Computed values

Formula & Space group & System & experiment & Method & Remark & Result \\
\hline
Xe & No. 194 & - & - & r2SCAN+D3(BJ)-ATM+SOC & - & cell volume per atom 62 Å³/atom \\
Zn2Hg2SSe3 & P3m1 & - & - & HSE06 hybrid DFT & - & ΔH$_{f}$ -0.6 eV atom⁻¹ \\
MgZrN$_{2}$ & No. 141 & - & - & BEEF-vdW & - & m$_{h}$* (harmonic average over directions) 0.443 m₀; polycrystalline shear modulus in the Voigt-Reuss-Hill approximation 131.1 GPa; Hill-averaged Young's modulus 317.9 GPa; elastic stiffness coefficient c$_{11}$ 373.9 GPa; elastic stiffness coefficient c$_{12}$ 124.2 GPa \\
VCu$_{3}$ & No. 194 & - & - & LDA (VWN) & not the ground state & theoretical band gap 0.0 eV \\
Ti$_{2}$Nb$_{2}$WRu$_{3}$ & No. 107 & - & - & MACE-MPA-0 (machine-learned potential) & - & transverse wave speed c$_{T}$ in a polycrystalline solid 2.821 km/s; elastic Debye temperature θ$_{D}$ 376.3 K \\
Sc$_{5}$IrIn$_{4}$ & No. 123 & biaxial ε$_{∥}$ = +0.5%, (001) plane & - & MACE-MPA-0 (machine-learned potential) & - & strain energy 0.199 meV per atom; direction-averaged in-plane stress σ$_{ip}$ (positive for tension) 0.290 GPa \\
Co3PtCu & R3m & at 10 GPa & - & r2SCAN meta-GGA & - & DOS near E$_{F}$ (about ±0.2 eV) 0.684 states/eV per atom; spin polarisation of the electronic states near the Fermi level -60.34 %; largest atomic spin magnetic moment 1.945 Bohr magnetons \\
Ag2FeSe2O6 & R-3m & - & - & MACE-MPA-0 (machine-learned potential) & not the ground state; without LO-TO splitting & highest phonon wavenumber at q = 0 (without LO–TO splitting) 744 cm-1 \\
Hf4Ge3Sn & Cmm2 & - & - & r2SCAN meta-GGA & - & calculated density 11.07 g/cm³; mean nearest-neighbor separation 2.807 Å; a 6.410 Å; lattice constant b 8.638 Å; unit cell dimension c 5.694 Å; Hf-site bond length averaged over the 4 nearest neighbours 2.827 Å \\
AlWMo$_{2}$Co$_{12}$ & No. 187 & - & - & PET-OMat-S (machine-learned potential) & - & min. optical phonon freq. at Γ (imag. as negative) 105.5 cm-1 \\
Cu$_{3}$IrIn$_{8}$ & No. 221 & under an applied pressure of 4.5 GPa & - & HSE06 hybrid DFT & - & theoretical band gap 0.0 eV \\
Mn$_{3}$CdO$_{4}$ & No. 47 & - & - & r2SCAN meta-GGA & not the ground state & cell volume per atom 12 Å³/atom \\
CdTeMoO$_{6}$ & No. 113 & ε_[110] = +3%, uniaxial & unstrained CdTeMoO6 (tetragonal, P-421m): band gap = 3.59 eV & HSE06 hybrid DFT & - & theoretical direct band gap 4.378 eV \\
SnGe$_{5}$Te$_{6}$ & No. 10 & - & - & PET-OMat-S (machine-learned potential) & - & bulk modulus K 43 GPa \\
MnPtTe & No. 160 & - & - & PBEsol+DMFT & - & maximum long-time d-shell magnetic moment in the paramagnetic phase 4.171 Bohr magnetons; max. d-shell μ$_{inst}$ 4.231 Bohr magnetons \\
Hg$_{3}$ZnSe$_{2}$Te$_{2}$ & No. 160 & - & - & GGA-PBEsol & - & cell volume per atom 30 Å³/atom \\
Co4NiCu5 & Cm & -1.2% biaxial strain in the (100) plane & - & GGA-PBEsol & - & magnetic moment 0.6 Bohr magnetons per atom \\
Ru2Co4Ni & R3m & - & - & r2SCAN meta-GGA & - & DOS near E$_{F}$ (about ±0.2 eV) 1.022 states/eV per atom; spin polarisation of the electronic states near the Fermi level -26.00 %; largest atomic spin magnetic moment 1.931 Bohr magnetons \\
ZrCo5Al2 & R-3m & - & - & r2SCAN+rVV10 & doubtful: it includes the strain energy of another functional's geometry & ΔH$_{f}$ -0.2 eV atom⁻¹ \\
Hf$_{2}$TiNi$_{4}$Ge$_{4}$ & No. 71 & ε_[010] = +1.6%, uniaxial & - & DFT-LDA & - & DOS near E$_{F}$ (about ±0.4 eV) 0.473 states/eV per atom \\
LiNb13O33 & C2/m & +0.75% shear strain between [100] and [010] & - & BEEF-vdW & doubtful: the cells may differ in a second way, such as a distortion that only some of them made, so their differences needn't come from the stated change & m$_{h}$* (harmonic average over directions) 8.081 m₀ \\
MgNi$_{2}$ & No. 62 & with the lattice vectors of MgPd$_{2}$ & - & PBEsol+DMFT & - & theoretical band gap 0.0 eV \\
ZrCrAs & No. 62 & - & - & HISS & - & theoretical band gap 0.0 eV \\
Nb$_{2}$Re$_{2}$S$_{7}$Te & No. 6 & - & - & r2SCAN+D3(BJ) & - & mean first-shell distance ⟨R⟩ for the Nb site 2.448 Å \\